DFT results

r2SCAN meta-GGA gives La3Ir2 (R-3) a formation energy per atom of -0.77 eV/atom.
optB86b-vdW gives NiPdSi₂ (P2₁) (remark: doubtful: it includes the strain energy of another functional's geometry) a formation energy per atom of -0.32 eV/atom.
PBE+D3(BJ) predicts that K4As3 (Cmcm) (remark: doubtful: it includes the strain energy of another functional's geometry) has a formation energy per atom of -0.43 eV/atom.
PET-OMAD-S (machine-learned potential) gives CdBeSeTe (P3m1) a formation energy per atom of -0.34 eV/atom.